Simulation summary

Crystal  Space group  System  Theory  Volume per atom [Å3/atom]
W₅Ta₄  I4/mmm  -  EAM (force field)  17
PbBaI  R-3m  -  SevenNet-0+D3(BJ) (machine-learned potential)  44
Zr₄Si₂CN  P-3m1  -  r2SCAN  16
La₂SrBaN₂O₂  R3m  R3m ordering, 20% unlike pairs  HSE06  19